Simulation summary

We ran r²SCAN on Au3Sb2 in Ibam, orthorhombic and found that its mean atoms-in-molecules (AIM) basin volume for Au is 22.4 Å3 and its mean atoms-in-molecules (AIM) basin volume for Sb is 22.8 Å3. We ran r2SCAN+rVV10 on C12H14Cr2N2O7 in P21 and found that its mean atoms-in-molecules (AIM) basin volume for N is 11.0 Å3, its mean atoms-in-molecules (AIM) basin volume for H is 5.3 Å3, its mean atoms-in-molecules (AIM) basin volume for Cr is 7.3 Å3, its mean atoms-in-molecules (AIM) basin volume for C is 10.2 Å3 and its mean atoms-in-molecules (AIM) basin volume for O is 18.0 Å3. When ordered BaMg0.5Zn3.5 in P-4m2, tetragonal is calculated with r²SCAN, the mean atoms-in-molecules (AIM) basin volume for Ba is 27.6 Å3, the mean atoms-in-molecules (AIM) basin volume for Mg is 9.6 Å3 and the mean atoms-in-molecules (AIM) basin volume for Zn is 23.4 Å3. When Ba3Pd4Ag2 in C2/m is calculated with r²SCAN, the mean atoms-in-molecules (AIM) basin volume for Ba is 27.1 Å3, the mean atoms-in-molecules (AIM) basin volume for Pd is 27.4 Å3 and the mean atoms-in-molecules (AIM) basin volume for Ag is 26.2 Å3. We ran r2SCAN+U on CrVF5 in C2/c and found that its mean atoms-in-molecules (AIM) basin volume for Cr is 10.3 Å3, its mean atoms-in-molecules (AIM) basin volume for V is 7.9 Å3 and its mean atoms-in-molecules (AIM) basin volume for F is 14.6 Å3. When Ce2TlK3Se6 in C2/m, monoclinic is calculated with r2SCAN+rVV10, the mean atoms-in-molecules (AIM) basin volume for K is 22.0 Å3, the mean atoms-in-molecules (AIM) basin volume for Tl is 30.4 Å3, the mean atoms-in-molecules (AIM) basin volume for Ce is 20.0 Å3 and the mean atoms-in-molecules (AIM) basin volume for Se is 38.9 Å3. We ran r2SCAN+U on FeVAsO6 in P42nm and found that its mean atoms-in-molecules (AIM) basin volume for Fe is 7.4 Å3, its mean atoms-in-molecules (AIM) basin volume for V is 6.9 Å3, its mean atoms-in-molecules (AIM) basin volume for As is 5.9 Å3 and its mean atoms-in-molecules (AIM) basin volume for O is 11.3 Å3. When Ti3Am3MnNaO12 in P1, triclinic is calculated with r2SCAN+U, the mean atoms-in-molecules (AIM) basin volume for Na is 8.2 Å3, the mean atoms-in-molecules (AIM) basin volume for Mn is 8.8 Å3, the mean atoms-in-molecules (AIM) basin volume for Am is 16.7 Å3, the mean atoms-in-molecules (AIM) basin volume for Ti is 6.8 Å3 and the mean atoms-in-molecules (AIM) basin volume for O is 12.4 Å3.